DFT results

| compound | space group | case | theory | result | observed |
|---|---|---|---|---|---|
| monoclinic Bi<sub>2</sub>NiMnO<sub>6</sub> | C2/c, monoclinic | at 300 kelvin | r2SCAN+U | κ<sub>L</sub> along a 2.6 W/(m K); lattice thermal conductivity along the b axis 2.5 W/(m K); phonon thermal conductivity parallel to c 2.5 W/(m K) | - |
| orthorhombic In<sub>2</sub>AlN<sub>3</sub> | Cmc2<sub>1</sub>, orthorhombic | at 300 kelvin | DFT-r2SCAN | lattice contribution to the thermal conductivity 50 W/(m K); isotopically pure lattice thermal conductivity 50 W/(m K); lattice thermal conductivity at a crystallite size of 100 nm 14 W/(m K); lattice contribution to the thermal diffusivity 23 mm²/s; isochoric heat capacity Cv 2.20 MJ/(m³ K); mode-heat-capacity-weighted average anharmonic linewidth as a percentage of frequency 0.37 | - |
| MoSeS | P-6m2 | at 300 K | r2SCAN+rVV10 | κ<sub>L</sub> along a 69 W/(m K); lattice thermal conductivity along the b axis 69 W/(m K); phonon thermal conductivity parallel to c 1.4 W/(m K) | - |
| Zn(OH)2 | P212121 | at 300 K | DFT-r2SCAN | κ<sub>L</sub> along a 5.9 W/(m K); lattice thermal conductivity along the b axis 6.0 W/(m K); phonon thermal conductivity parallel to c 6.1 W/(m K) | - |
| orthorhombic CsAuTe | Pmma, orthorhombic | at 300 kelvin | r2SCAN+rVV10 | κ<sub>L</sub> along a 0.64 W/(m K); lattice thermal conductivity along the b axis 0.31 W/(m K); phonon thermal conductivity parallel to c 0.39 W/(m K) | - |
| tetragonal LiNdTiO<sub>4</sub> | P4/nmm, tetragonal | at 600 kelvin | DFT-r2SCAN | lattice contribution to the thermal conductivity 3.4 W/(m K); isotopically pure lattice thermal conductivity 3.4 W/(m K); lattice thermal conductivity at a crystallite size of 100 nm 2.9 W/(m K); lattice contribution to the thermal diffusivity 1.0 mm²/s; isochoric heat capacity Cv 3.21 MJ/(m³ K); mode-heat-capacity-weighted average anharmonic linewidth as a percentage of frequency 7.9 | - |
| olivine LiInGeO<sub>4</sub> | - | at 300 kelvin | DFT-r2SCAN | lattice contribution to the thermal conductivity 3.2 W/(m K); isotopically pure lattice thermal conductivity 3.2 W/(m K); lattice thermal conductivity at a crystallite size of 100 nm 2.4 W/(m K); lattice contribution to the thermal diffusivity 1.2 mm²/s; isochoric heat capacity Cv 2.68 MJ/(m³ K); mode-heat-capacity-weighted average anharmonic linewidth as a percentage of frequency 6.0 | - |
| CuAu-ordered In<sub>0.5</sub>Ga<sub>0.5</sub>P | P-4m2, tetragonal | at 300 kelvin | DFT-r2SCAN | κ<sub>L</sub> along a 63 W/(m K); lattice thermal conductivity along the b axis 63 W/(m K); phonon thermal conductivity parallel to c 53 W/(m K) | - |
| triclinic Sr<sub>3</sub>Al<sub>3</sub>N<sub>5</sub> | P-1, triclinic | at 600 kelvin | DFT-r2SCAN | κ<sub>L</sub> along a 2.9 W/(m K); lattice thermal conductivity along the b axis 2.8 W/(m K); phonon thermal conductivity parallel to c 3.2 W/(m K) | - |
| monoclinic Na<sub>4</sub>PbGe<sub>2</sub>S<sub>6</sub> | C2, monoclinic | at 300 kelvin | DFT-r2SCAN | lattice contribution to the thermal conductivity 0.92 W/(m K); isotopically pure lattice thermal conductivity 0.93 W/(m K); lattice thermal conductivity at a crystallite size of 100 nm 0.78 W/(m K); lattice contribution to the thermal diffusivity 0.55 mm²/s; isochoric heat capacity Cv 1.68 MJ/(m³ K); mode-heat-capacity-weighted average anharmonic linewidth as a percentage of frequency 4.5 | - |
| orthorhombic BaDy<sub>2</sub>MnO<sub>5</sub> | Pnma, orthorhombic | at 300 kelvin | r2SCAN+U | κ<sub>L</sub> along a 3.1 W/(m K); lattice thermal conductivity along the b axis 3.8 W/(m K); phonon thermal conductivity parallel to c 3.1 W/(m K) | - |
| monoclinic Sr<sub>2</sub>SnO<sub>2</sub>Se<sub>2</sub> | C2/m, monoclinic | at 300 kelvin | DFT-r2SCAN | lattice contribution to the thermal conductivity 3.5 W/(m K); isotopically pure lattice thermal conductivity 3.5 W/(m K); lattice thermal conductivity at a crystallite size of 100 nm 2.6 W/(m K); lattice contribution to the thermal diffusivity 2.0 mm²/s; isochoric heat capacity Cv 1.73 MJ/(m³ K); mode-heat-capacity-weighted average anharmonic linewidth as a percentage of frequency 2.1 | - |
| rhombohedral LaMg<sub>3</sub>Sb<sub>3</sub> | R-3, rhombohedral | at 300 kelvin | r2SCAN+rVV10 | κ<sub>L</sub> along a 3.3 W/(m K); lattice thermal conductivity along the b axis 3.3 W/(m K); phonon thermal conductivity parallel to c 3.9 W/(m K) | - |
| tetragonal Cu<sub>2</sub>CrS<sub>4</sub> | P-42m, tetragonal | at 300 kelvin | r2SCAN+rVV10 | κ<sub>L</sub> along a 12 W/(m K); lattice thermal conductivity along the b axis 12 W/(m K); phonon thermal conductivity parallel to c 1.9 W/(m K) | - |
| PdF4 | Fdd2 | at 300 K | DFT-r2SCAN | lattice contribution to the thermal conductivity 3.9 W/(m K); isotopically pure lattice thermal conductivity 4.0 W/(m K); lattice thermal conductivity at a crystallite size of 100 nm 2.9 W/(m K); lattice contribution to the thermal diffusivity 1.5 mm²/s; isochoric heat capacity Cv 2.65 MJ/(m³ K); mode-heat-capacity-weighted average anharmonic linewidth as a percentage of frequency 2.3 | - |
| tetragonal PdS | - | at 300 kelvin | DFT-r2SCAN | κ<sub>L</sub> along a 24 W/(m K); lattice thermal conductivity along the b axis 24 W/(m K); phonon thermal conductivity parallel to c 18 W/(m K) | - |
| MgInRhO4 | P4122 | at 300 K | DFT-r2SCAN | lattice contribution to the thermal conductivity 24 W/(m K); isotopically pure lattice thermal conductivity 24 W/(m K); lattice thermal conductivity at a crystallite size of 100 nm 9.3 W/(m K); lattice contribution to the thermal diffusivity 9.0 mm²/s; isochoric heat capacity Cv 2.66 MJ/(m³ K); mode-heat-capacity-weighted average anharmonic linewidth as a percentage of frequency 0.70 | - |
| monoclinic SrZnAs<sub>2</sub>O<sub>7</sub> | P2<sub>1</sub>/c, monoclinic | at 600 kelvin | DFT-r2SCAN | lattice contribution to the thermal conductivity 1.4 W/(m K); isotopically pure lattice thermal conductivity 1.4 W/(m K); lattice thermal conductivity at a crystallite size of 100 nm 1.2 W/(m K); lattice contribution to the thermal diffusivity 0.49 mm²/s; isochoric heat capacity Cv 2.74 MJ/(m³ K); mode-heat-capacity-weighted average anharmonic linewidth as a percentage of frequency 5.4 | - |
| LuOBr | P4/nmm | at 300 K | r2SCAN+rVV10 | κ<sub>L</sub> along a 7.7 W/(m K); lattice thermal conductivity along the b axis 7.7 W/(m K); phonon thermal conductivity parallel to c 0.74 W/(m K) | - |
| orthorhombic IrAsSe | Pca2<sub>1</sub>, orthorhombic | at 300 kelvin | DFT-r2SCAN | lattice contribution to the thermal conductivity 23 W/(m K); isotopically pure lattice thermal conductivity 24 W/(m K); lattice thermal conductivity at a crystallite size of 100 nm 11 W/(m K); lattice contribution to the thermal diffusivity 11 mm²/s; isochoric heat capacity Cv 2.15 MJ/(m³ K); mode-heat-capacity-weighted average anharmonic linewidth as a percentage of frequency 0.20 | - |
| orthorhombic ZnAlON | Pmc2<sub>1</sub>, orthorhombic | at 600 kelvin | DFT-r2SCAN | lattice contribution to the thermal conductivity 11 W/(m K); isotopically pure lattice thermal conductivity 11 W/(m K); lattice thermal conductivity at a crystallite size of 100 nm 6.8 W/(m K); lattice contribution to the thermal diffusivity 3.3 mm²/s; isochoric heat capacity Cv 3.38 MJ/(m³ K); mode-heat-capacity-weighted average anharmonic linewidth as a percentage of frequency 2.3 | - |
| CaGeS2 | Pmc21 | at 600 K | DFT-r2SCAN | κ<sub>L</sub> along a 1.8 W/(m K); lattice thermal conductivity along the b axis 1.4 W/(m K); phonon thermal conductivity parallel to c 0.88 W/(m K) | - |
| tetragonal ordered In<sub>0.5</sub>Al<sub>0.5</sub>P | P-4m2, tetragonal | at 300 kelvin | DFT-r2SCAN | κ<sub>L</sub> along a 42 W/(m K); lattice thermal conductivity along the b axis 42 W/(m K); phonon thermal conductivity parallel to c 28 W/(m K) | - |
| Ga2GeSe | I-42d | at 600 K | DFT-r2SCAN | lattice contribution to the thermal conductivity 4.5 W/(m K); isotopically pure lattice thermal conductivity 4.6 W/(m K); lattice thermal conductivity at a crystallite size of 100 nm 3.0 W/(m K); lattice contribution to the thermal diffusivity 2.6 mm²/s; isochoric heat capacity Cv 1.72 MJ/(m³ K); mode-heat-capacity-weighted average anharmonic linewidth as a percentage of frequency 2.8 | - |
| rhombohedral GaSiTe | R-3m, rhombohedral | at 600 kelvin | r2SCAN+rVV10 | κ<sub>L</sub> along a 15 W/(m K); lattice thermal conductivity along the b axis 15 W/(m K); phonon thermal conductivity parallel to c 1.1 W/(m K) | - |
| NaSnP | P63mc | at 300 K | r2SCAN+rVV10 | lattice contribution to the thermal conductivity 4.0 W/(m K); isotopically pure lattice thermal conductivity 4.1 W/(m K); lattice thermal conductivity at a crystallite size of 100 nm 2.8 W/(m K); lattice contribution to the thermal diffusivity 2.6 mm²/s; isochoric heat capacity Cv 1.54 MJ/(m³ K); mode-heat-capacity-weighted average anharmonic linewidth as a percentage of frequency 2.9 | - |
| tetragonal Sr<sub>2</sub>SbH | P4/nmm, tetragonal | at 600 kelvin | r2SCAN+rVV10 | lattice contribution to the thermal conductivity 1.8 W/(m K); isotopically pure lattice thermal conductivity 1.8 W/(m K); lattice thermal conductivity at a crystallite size of 100 nm 1.6 W/(m K); lattice contribution to the thermal diffusivity 1.3 mm²/s; isochoric heat capacity Cv 1.43 MJ/(m³ K); mode-heat-capacity-weighted average anharmonic linewidth as a percentage of frequency 5.4 | - |
| AmOBr | P4/nmm | at 300 K | r2SCAN+rVV10 | lattice contribution to the thermal conductivity 5.1 W/(m K); isotopically pure lattice thermal conductivity 5.1 W/(m K); lattice thermal conductivity at a crystallite size of 100 nm 3.9 W/(m K); lattice contribution to the thermal diffusivity 2.8 mm²/s; isochoric heat capacity Cv 1.83 MJ/(m³ K); mode-heat-capacity-weighted average anharmonic linewidth as a percentage of frequency 1.5 | - |
| tetragonal ordered BeSn<sub>0.5</sub>Ge<sub>0.5</sub>P<sub>2</sub> | I-4, tetragonal | at 300 kelvin | DFT-r2SCAN | κ<sub>L</sub> along a 42 W/(m K); lattice thermal conductivity along the b axis 42 W/(m K); phonon thermal conductivity parallel to c 36 W/(m K) | - |
| tetragonal LaUO<sub>2</sub>Cl<sub>2</sub> | P4mm, tetragonal | at 300 kelvin | r2SCAN+U | κ<sub>L</sub> along a 4.3 W/(m K); lattice thermal conductivity along the b axis 4.3 W/(m K); phonon thermal conductivity parallel to c 1.6 W/(m K) | - |
| rhombohedral PbMgO<sub>3</sub> | R3c, rhombohedral | at 600 kelvin | DFT-r2SCAN | lattice contribution to the thermal conductivity 4.7 W/(m K); isotopically pure lattice thermal conductivity 4.8 W/(m K); lattice thermal conductivity at a crystallite size of 100 nm 3.3 W/(m K); lattice contribution to the thermal diffusivity 1.5 mm²/s; isochoric heat capacity Cv 3.22 MJ/(m³ K); mode-heat-capacity-weighted average anharmonic linewidth as a percentage of frequency 3.2 | - |
| monoclinic B<sub>4</sub>C | Cm, monoclinic | at 300 kelvin | DFT-r2SCAN | κ<sub>L</sub> along a 150 W/(m K); lattice thermal conductivity along the b axis 150 W/(m K); phonon thermal conductivity parallel to c 150 W/(m K) | B4C (R-3m): thermal conductivity = 28.8 W/(m K) (ceramic, 298 K), thermal conductivity = 29 W/(m K) (ceramic, hot pressed) |